{"compound": "bare tetragonal SrTiO3(001), SrO-ended", "system": "etch step CF4(g) → CF3 (on 1 O and 1 Sr) + F (on 4 Sr and 1 Ti) (CF4 breaking its C-F bond), 1.21 nm² cell", "method": "HSE06-D3(BJ)//r²SCAN+rVV10", "remark": "not checked against measurements", "adsorption energy before reaction (negative if bound) [eV]": -0.27, "reaction energy (from the separated reactants to the product) [eV]": -3.24}
{"compound": "reaction MoH2Cp2* + H* → MoH2(Cp)* + CpH* on Mo/N-terminated β-Mo2N(001)", "method": "rev-vdW-DF2", "remark": "this method missed its lab check; the saddle is only one stage's, and another may be higher; DFT didn't follow the whole path", "activation barrier from the separately adsorbed reactants [eV]": 1.49}